Simulation summary

HSE06 predicts that the F-decorated V_O near the interface between amorphous Al$_2$O$_3$ and the (-201) face of β-Ga$_2$O$_3$ (6.0 Å deep, β-Ga$_2$O$_3$ side of interface 1) (remark: one site in one model; not checked against measurements) has a binding energy (positive if bound) relative to interstitial F 4.5 Å into the β-Ga2O3 (Fermi level at the VBM of β-Ga2O3) of 4.36 eV, a binding energy (positive if bound) relative to interstitial F 4.5 Å into the β-Ga2O3 (Fermi level at mid-gap of β-Ga2O3) of 4.36 eV and a binding energy (positive if bound) relative to interstitial F 4.5 Å into the β-Ga2O3 (Fermi level at the CBM of β-Ga2O3) of 2.41 eV.